Computed values

BiBr3 (P21/c), +0.5% uniaxial strain along [010] by DFT-LDA => calculated band gap 2.49 eV
In4NPAs2 (P3m1, no. 156), 1 GPa by r2SCAN+D3(BJ) => calculated band gap 0.00 eV
MnCo (Pm-3m, no. 221) by GW (G0W0@PBEsol) => calculated band gap 0.00 eV
W3Pb (Pm-3n, no. 223) by mBEEF => calculated band gap 0.00 eV
C2H3AgClN (P21/m), at 0.5 GPa by r2SCAN0 => calculated band gap 5.27 eV
PtSe5SF2 (P1), on the lattice of NiSe5SF2 by GW (G0W0@r2SCAN) => calculated band gap 2.10 eV
Sr2YInTe4 (P2/m) by DFT (PBEsol) => calculated band gap 0.00 eV
CoIrNi2Cu2 (C2/m, no. 12) by rMS-RPBEl => calculated band gap 0.00 eV
Y3PdNiCuSi3 (P-6, no. 174), biaxially strained by +2.4% in the (0001) plane, cell otherwise fixed by HISS => calculated band gap 0.00 eV
SrCaTiO4 (Cmcm, no. 63), in the SrCaGeO4 lattice by HSE06 hybrid DFT => calculated band gap 3.57 eV
Cu3AsSe4 (P-43m, no. 215), -3% axial strain along [001] at fixed cross-section by HSE06 hybrid DFT => calculated band gap 0.00 eV [expt.: unstrained Cu3AsSe4 (I-42m): band gap 0.88 eV (298 K)]
TiNiCuAl (P-3m1, no. 164) by DFT (PBEsol) => calculated band gap 0.00 eV
Li2HgSiSe4 (Aem2) by HISS => calculated band gap 3.08 eV
Ge2S3H2 (R-3, no. 148), 6 GPa by RS-DDH => calculated band gap 3.01 eV
RbAlAsH (P63mc) by HSE06 hybrid DFT => calculated band gap 2.80 eV
CH7N7O4 (Pc), +1.5% biaxial strain in the (001) plane by r2SCAN+D4 => calculated band gap 2.76 eV
PdFeOTe (Pmmn, no. 59), spiral magnetic structure, 90° turn angle by DFT (PBEsol) => calculated band gap 0.00 eV
AgCuIn2S4 (Ama2, no. 40) by DFT (PBEsol) => calculated band gap 0.00 eV
Cd6S2SeTe3 (Cm), +2% biaxial strain in the (001) plane by mTASK => calculated band gap 1.89 eV
delafossite YCuO2 (R-3m), +2% biaxial strain in the (0001) plane by r2SCAN meta-GGA => calculated band gap 2.90 eV [expt.: unstrained YCuO2 (phase not stated): optical gap 3.5 eV]
delafossite LaCuO2, ε_biax = -1.6% in the (10-10) plane by DD-r2SCANH+SOC => calculated band gap 4.33 eV
C52H46O4 (P-1) by HSE06+D3 => calculated band gap 2.66 eV
Fe7InN2 (P4/mmm, no. 123) by N12-SX => calculated band gap 0.00 eV
TiCr2AlC2 (P63/mmc, no. 194) by HSE06 hybrid DFT => calculated band gap 0.00 eV